formula	symmetry	system	theory	net magnetic moment of the simulation cell (spin only) [μ_B]	largest local magnetic moment (spin contribution) [μ_B]
BaHgSnS₄	Ama2, orthorhombic	Bi replacing Sn, sublattice concentration 1/4	r2SCAN+D3(BJ)	1	0.259
cubic indium digermanate	-	Li replacing Ge, sublattice concentration 1/8	DFT (PBEsol)	3	0.288